Computed values

crystal & symmetry & system & method & remark & result & measured \\
\hline
tetragonal PbVO$_3$ & - & -0.8% biaxial strain in the (110) plane & DFT-PBEsol & - & magnetic moment 0.20 Bohr magnetons per atom & - \\
ordered Zr$_{0.5}$Ti$_{0.5}$GeSi & C2, #5 & - & DFT-r2SCAN & - & mean atomic volume 16.2 Å^3/atom & - \\
Pt3IrAl4 & R3 & -2% uniaxial strain along [0001] & r2SCAN+rVV10 & - & mean atomic volume 14.2 Å^3/atom & - \\
AgNaCl2 & R-3m & - & DFT-PBEsol & - & mean atomic volume 21.1 Å^3/atom & - \\
YSc$_3$O$_6$ & R3, #146 & +4.5% biaxial strain in the (11-20) plane & PET-OMat-S (machine-learned potential) & - & total energy per atom referenced to zero strain 35.94 meV atom⁻¹; average in-plane stress (tensile positive) 9.437 GPa & - \\
PbMg$_3$S$_4$ & R3m, #160 & - & DFT-HSE06 & - & computed E$_g$ (direct) 2.448 eV & - \\
SnSi4Ge5 & R3m & - & PET-OMat-S (machine-learned potential) & without LO-TO splitting & top zone-centre optical mode 390 cm⁻¹ & - \\
Sn$_4$C$_3$Ge & P3m1, #156 & +1% uniaxial strain along [1-100] & rev-vdW-DF2 & - & mean ε$_{trans}$ -0.334 % & - \\
Fe & Fm$\bar{3}$m, #225 & spins ferromagnetic & r2SCAN+rVV10 & doubtful & magnetic moment 2.80 Bohr magnetons per atom & Fe (Im-3m): saturation moment per atom = 2.216 μB (extrapolated to 0 K) \\
ordered Hf$_{0.5}$Zr$_{0.5}$NBr & - & freestanding sheet, +6% uniaxial strain in its plane, at right angles to a shortest lattice vector & DFT-PBEsol & - & hole effective mass (harmonic mean over directions) 1.493 m₀; total energy per atom referenced to zero strain 26.55 meV atom⁻¹; 2D uniaxial stress σ (positive in tension) 7.476 N/m & - \\
GaAl2B2N5 & Cm & - & DFT-PBEsol & - & minimum first-shell distance around N 1.564 Å; maximum first-shell bond length around nitrogen 1.913 Å & - \\
PbSiC2 & P3m1 & on the lattice of SnSiC2 & DFT-r2SCAN & - & static k value 13.1 & - \\
bismuthinite (Bi$_2$S$_3$) & Pnma, #62 & +2.4% biaxial strain in the (001) plane, other dimensions held & DFT-HSE06 & - & computed E$_g$ 2.03 eV & unstrained Bi2S3 (orthorhombic, Pnma): band gap = 1.3 eV \\
TaN & P$\bar{6}$m2, #187 & on the lattice of WN & MS2 & - & computed E$_g$ 0.00 eV & unstrained TaN (ε, hexagonal, P-62m): band gap = 0 eV (a metal, no gap) \\
AuTlCl4 & C2/m & - & RPBE & doubtful & DOS within ~0.2 eV of E$_F$ 0.337 states/eV per atom & - \\
Na$_2$MgGeO$_4$ & Pmm2, #25 & - & MACE-MPA-0 (machine-learned potential) & without LO-TO splitting & top zone-centre optical mode 589 cm⁻¹ & - \\
Ta$_4$CoNi$_3$Si$_4$ & Pm, #6 & - & DFT-PBE & - & ρ 10.99 g cm⁻³; nearest-neighbor distance averaged over all atoms 2.407 Å; lattice parameter a 6.219 Å; b-axis lattice constant 3.680 Å; length of lattice vector c 7.074 Å; β (conventional cell) 90.27 deg & - \\
MnTi$_2$SnO$_6$ & R3, #146 & +2% biaxial strain in the (0001) plane & DFT-r2SCAN & - & maximum local spin moment 4.519 Bohr magnetons & - \\
Ge$_2$SbBiTe$_5$ & P3m1, #156 & - & DFT (LDA) & - & hole effective mass (harmonic mean over directions) 0.061 m₀ & - \\
t-PtBi$_2$ & - & -3% biaxial strain in the (0001) plane, other dimensions held & DFT-r2SCAN & - & DOS within ~0.2 eV of E$_F$ 0.340 states/eV per atom & - \\
Ta6CN2 & P312 & - & DFT-r2SCAN & - & DOS within ~0.2 eV of E$_F$ 0.283 states/eV per atom & - \\
ordered ZnS$_{0.6}$Se$_{0.2}$Te$_{0.2}$ & R3m, #160 & - & PET-OMat-S (machine-learned potential) & - & bulk elastic modulus 58 GPa & - \\
Ge4SSe3 & Pm & - & rev-vdW-DF2 & - & minimum first-shell distance around Ge 2.435 Å; maximum first-shell bond length around germanium 2.601 Å & - \\
RuPt & P$\bar{6}$m2, #187 & at 6 GPa & DFT-r2SCAN & - & ΔV/V$_0$ -1.875 % & - \\
MnSnNP & P3m1, #156 & -0.5% uniaxial strain along [1-100] & DFT-PBEsol & - & lattice parameter a 3.310 Å; length of lattice vector c 6.727 Å; ρ 5.669 g cm⁻³; nearest-neighbor distance averaged over all atoms 2.035 Å; minimum first-shell distance around P 2.192 Å; maximum first-shell bond length around phosphorus 2.193 Å & - \\
MnPt$_2$Ni$_9$ & P4/mmm, #123 & - & DFT-PBEsol & - & formation energy per atom -0.07 eV per atom & - \\
Sc3C2Br & P-3m1 & - & DFT-r2SCAN & - & mean atomic volume 15.9 Å^3/atom & - \\
InGa2Al3P6 & Cm & -0.8% uniaxial strain along [001] & GFN1-xTB (tight binding) & - & total energy per atom referenced to zero strain 0.288 meV atom⁻¹; σ$_{uniaxial}$ (tensile > 0) -0.510 GPa & - \\
ordered In$_{0.5}$Al$_{0.5}$Sb & R3m, #160 & - & PW91 & doubtful: the gap is so narrow that the bands may be inverted & m$_e$* 0.02 m₀ & - \\
LiMnOS & R3m & at 8 GPa & DFT-PBE & - & mean atomic volume 10.8 Å^3/atom & - \\
ordered Ba$_{0.5}$Sr$_{0.5}$ZrO$_3$ & P4/mmm, #123 & +3.6% biaxial strain in the (001) plane & PBE0@PBE & - & computed E$_g$ (direct) 5.868 eV & - \\
MgTe & Fm-3m & - & PBE0 & - & computed E$_g$ 1.70 eV & MgTe (phase not stated): band gap = 3.6 eV \\